DFT-LDA predicts that Ba6In2ON (Fm-3m) has a computed bandgap energy of 0.00 eV.

Experimentally, unstrained PtS (P42/mmc) has a band gap of 0.64 eV (thermal gap). r2SCAN meta-GGA gives PtS (P42/mmc) (+2% uniaxial strain along [100]) (remark: doubtful) a computed bandgap energy of 0.73 eV.

r2SCAN meta-GGA gives Mg3CdO4 (P4/nmm) (with the lattice vectors of Mg3ZnO4) a computed bandgap energy of 2.28 eV.

DFT (PBEsol) predicts that Y2ScAu3O6 (C2/m) has a computed bandgap energy of 2.28 eV.

HSE06 hybrid DFT predicts that BaAgAl3 (I4mm) (with the lattice vectors of BaAgGa3) has a computed bandgap energy of 0.00 eV.

DD-RSH-CAM predicts that Ti4Pt4Pb3Si (Amm2) has a computed bandgap energy of 0.70 eV.

HSE06+D3(BJ) predicts that GaI2 (C2/m) has a computed bandgap energy of 2.24 eV.

HSE06 hybrid DFT gives Na3AuO (Pm-3m) (+2% isotropic strain within the (001) plane) a computed bandgap energy of 1.76 eV.

HSE06 hybrid DFT predicts that RhNi2Zn3 (P4/mmm) has a computed bandgap energy of 0.00 eV.

HISS gives Ti3CO8 (P1) a computed bandgap energy of 5.85 eV.

HISS predicts that CaAgInSi2 (I-4m2) has a computed bandgap energy of 0.00 eV.

HSE06 hybrid DFT predicts that Ni2AgZn (P4/mmm) (at 6 GPa) has a computed bandgap energy of 0.00 eV.

HSE06 hybrid DFT gives Ba2AlGeP (P21/m) a computed bandgap energy of 0.18 eV.

HSE06 hybrid DFT predicts that Y3Se2SF3 (R32) has a computed bandgap energy of 2.48 eV.

DFT (PBEsol) gives BeHgS2 (P-4m2) a computed bandgap energy of 1.10 eV.

Experiment gives unstrained MgCl2 (R-3m) a band gap of 9.2 eV. PBEsol+D3 gives alpha-MgCl2 (under +3.6% shear between [1-100] and [11-20]) a computed bandgap energy of 5.42 eV.